Simulation summary

cubic NaBr(100) deposited on hexagonal BN(0001) | r2SCAN+rVV10 with HSE06 band edges | valence-band edge of the film above that of the substrate -0.0545 eV | conduction-band edge of the film above that of the substrate -0.234 eV
trigonal ZrSe2(0001) deposited on cubic BP(111)B | r2SCAN+rVV10 with HSE06 band edges | valence-band edge of the film above that of the substrate -0.0290 eV | conduction-band edge of the film above that of the substrate -1.13 eV
wurtz-stannite Cu2CdSiS4(010) deposited on trigonal Mg3Nb6O11(10-10) | r2SCAN+rVV10 with HSE06 band edges | valence-band edge of the film above that of the substrate -1.83 eV | conduction-band edge of the film above that of the substrate -0.651 eV
Cm InGa3N4(010) [wurtzite (11-20)] on Pna21 MgGeN2(010) | r2SCAN+rVV10 with HSE06 band edges | valence-band edge of the film above that of the substrate 0.922 eV | conduction-band edge of the film above that of the substrate -1.06 eV
hexagonal GaS(0001) deposited on rhombohedral Bi2Te2S(0001) | r2SCAN+rVV10 with HSE06 band edges | valence-band edge of the film above that of the substrate -0.783 eV | conduction-band edge of the film above that of the substrate 1.26 eV
P2/c InTaO4(110) on R-3 MnTiO3(10-14) | r2SCAN+rVV10 with HSE06 band edges | valence-band edge of the film above that of the substrate -1.23 eV | conduction-band edge of the film above that of the substrate 0.772 eV
R-3 La4Ti3O12(01-12) on R3m MoS2(0001), fit 2 | r2SCAN+rVV10 with HSE06 band edges | valence-band edge of the film above that of the substrate -0.0566 eV | conduction-band edge of the film above that of the substrate 3.03 eV
I41/a ZrGeO4(001) on F-43m YPtSb(100) | r2SCAN+rVV10 with HSE06 band edges | valence-band edge of the film above that of the substrate -4.57 eV | conduction-band edge of the film above that of the substrate 0.611 eV
orthorhombic LaFeO3(100) deposited on tetragonal CdZnTe2(100) [zincblende (110)] | r2SCAN+rVV10 with HSE06 band edges | valence-band edge of the film above that of the substrate -1.93 eV | conduction-band edge of the film above that of the substrate 0.201 eV
half-Heusler TaRuSb(110) deposited on cubic Si(110) | r2SCAN+rVV10 with HSE06 band edges | valence-band edge of the film above that of the substrate -0.347 eV | conduction-band edge of the film above that of the substrate -0.216 eV
Pnma YScO3(100) on Pnma GeSe(001) | r2SCAN+rVV10 with HSE06 band edges | valence-band edge of the film above that of the substrate -2.56 eV | conduction-band edge of the film above that of the substrate 2.41 eV
tetragonal BaO2(001) deposited on orthorhombic Ta3N5(110) | r2SCAN+rVV10 with HSE06 band edges | valence-band edge of the film above that of the substrate -0.608 eV | conduction-band edge of the film above that of the substrate 1.01 eV
Fm-3m NaCl(100) on Pnma SrZrO3(001), fit 4 | r2SCAN+rVV10 with HSE06 band edges | valence-band edge of the film above that of the substrate -1.60 eV | conduction-band edge of the film above that of the substrate -0.214 eV
orthorhombic SrSnO3(010) deposited on tetragonal Ba2ZrO4(001) | r2SCAN+rVV10 with HSE06 band edges | valence-band edge of the film above that of the substrate -0.348 eV | conduction-band edge of the film above that of the substrate -1.38 eV
R-3m NaScO2(0001) on Pnma NdBO3(011) | r2SCAN+rVV10 with HSE06 band edges (remark: 4f levels left out) | valence-band edge of the film above that of the substrate -0.121 eV | conduction-band edge of the film above that of the substrate -0.756 eV
tetragonal PrOCl(001) deposited on cubic BaSnO3(100) | r2SCAN+rVV10 with HSE06 band edges (remark: 4f levels left out) | valence-band edge of the film above that of the substrate -1.95 eV | conduction-band edge of the film above that of the substrate 1.36 eV